Calculated properties

ZnPdTi2 in P4/mmm / GGA-PBEsol / lowest Γ-point phonon frequency excluding acoustic modes (imaginary reported as negative) 122.2 cm^-1
SD-Li2PNO2, +1% biaxial strain parallel to (010) / revPBE+D3(BJ) / average volume per atom 10 Å3/atom
BAs, nanosheet / GGA-PBEsol / computed lowest direct bandgap 0.746 eV
RuZrSr2O6 in I4/m, +2.4% strain applied along the [001] axis / r²SCAN / net spin moment 0.2 μB/atom
Pb2SbNbO6 in Amm2 / PBE0@PBE / computed lowest direct bandgap 2.212 eV
Sc2SeTe2, sheet, +2% uniaxial strain in its plane, at right angles to a shortest lattice vector / HSE / computed band-gap energy 1.5 eV
B2CS in R3m, at 4.5 gigapascals / DFT-LDA / average volume per atom 9 Å3/atom
NaSb3O9 in P6/mmm / GGA-PBE / average volume per atom 15 Å3/atom